First-principles data

Within PBEsol+SOC, Na₃Bi (trisodium bismuthide) (Fm3̄m, no. 225) is found to have a lowest Γ-point phonon frequency excluding acoustic modes (imaginary reported as negative) of 75.22 1/cm.

Within DFT-PBE, BaCr₂Sb₂S (P4/mmm, no. 123) (cell parameters taken from BaTi₂Sb₂S) is found to have a net magnetic moment μ of 1.18 μB per atom.